Simulation summary

[transition-state theory on HSE06-D3(BJ)//r²SCAN+rVV10] amorphous SiO2 surface bearing 4.1 OH groups per nm², reaction O-H* + MoCl5 → O-MoCl4* + HCl at a full inhibitor layer of butanoic acid (bound by nPrCOOH + OH* → C4H7O2* + H2O; 3.4 per nm²), 10 Pa gas pressure, 1.45 nm² cell (remark: not checked against measurements; an unconfirmed saddle; one patch of a glass that a learned potential made; the separated products may be too high; the slab has a lower form; with estimated vibrations): log10 of the site-normalised net rate (s⁻¹) at 250 °C, parallel reactions not considered = -16.7, log10 of the site-normalised net rate (s⁻¹) at 400 °C, parallel reactions not considered = -13.1, log10 of the site-normalised net rate (s⁻¹) at 550 °C, parallel reactions not considered = -10.8
[transition-state theory on HSE06-D3(BJ)//r²SCAN+rVV10] NH2/NH-terminated amorphous Si3N4 (4.3 NH2/nm², 4.3 NH/nm²), reaction [C5H7O2]* + Hf(MeCp)2Me2 → Me* + [C5H7O2]Hf(MeCp)2Me (Hf(MeCp)2Me2 = dimethylbis(methylcyclopentadienyl)hafnium) at a full inhibitor layer of acetylacetone (enol) (bound by Hacac + NH2* → C5H7O2* + NH3; 3.4 per nm²), less one molecule per cell,, 10 Pa gas pressure, 1.16 nm² cell (remark: not checked against measurements; from a constrained structure, not a true saddle; its edge-sharing tetrahedra may be unusually reactive; one patch of a glass that a learned potential made; the final products' energy is unknown; the slab has a lower form; with estimated vibrations): log10 of the site-normalised net rate (s⁻¹) at 150 °C, parallel reactions not considered = -45.0, log10 of the site-normalised net rate (s⁻¹) at 250 °C, parallel reactions not considered = -37.1, log10 of the site-normalised net rate (s⁻¹) at 350 °C, parallel reactions not considered = -31.6